Compound & System & Theory & Remark & Relative weight of the specified vibration in the band [%] \\
\hline
α-cristobalite SiO2(101) with 4.9 single silanols per nm² & band of the bend of CH bonded to two C and Hf (mixed with the C-C stretch of CH bonded to two C and Hf; the 3rd highest in wavenumber of 5 such; 2 modes per cell) at the reacting site before the step O-Hf(C5H5)(NMe2)2* → O-HfH(C5H5)(NMe2)* + MeN=CH2 (earlier: HfCp(NMe2)3 binds at O-H and loses NMe2 as HNMe2), 1.6 nm² cell & r2SCAN+rVV10 & - & 57 \\
Si(110) with adsorbed H covering the rest of the surface & band of the wag of SiH2 bonded to two Si (one mode per cell) at the reacting site after the step Si2H6(g) → Si2H5* + H* (at two bonded surface atoms (bare Si and bare Si)), in-plane cell area of 1.3 nm² & r2SCAN+rVV10 & the product may have lower forms & 74 \\
aminated monoclinic HfO2(001), with 3.8 bridging NH2 and 3.8 bridging OH per nm² & band of the wag of NH2 bonded to two Hf (mixed with the twist of NH2 bonded to two Hf; 4 modes per cell), 1.1 nm² cell & r2SCAN+rVV10 & - & 74 \\
pristine (0001) face of beta-Si₃N₄ & band of the antisymmetric deformation of CH3 bonded to C (mixed with the antisymmetric deformation of CH3 bonded to N; scissor of CH2 bonded to C and N; 10 modes per cell) at the reacting site after the step Hf(NEtMe)4 → Hf(NEtMe)3* + NEtMe*, in-plane cell area of 1.5 nm² & r2SCAN+rVV10 & the product may have lower forms & 57 \\